Computed values

r²SCAN with HSE06 band edges gives F on O's site in HfZrO4 (space group Cmmm) (site 4g at 0.3 0 0) (remark: further charges may be stable) a trap level Et − Ev (1+/0) of 4.66 eV and a trap depth Ec − Et (1+/0) of 0.63 eV.
hybrid DFT (HSE06) gives a Pr-on-Sr substitution (Pr_{Sr}) in Sr2In2O5 (space group C2/m) (remark: 4f levels left out) a trap level Et − Ev (1+/0) of 3.01 eV and a trap depth Ec − Et (1+/0) of 0.02 eV.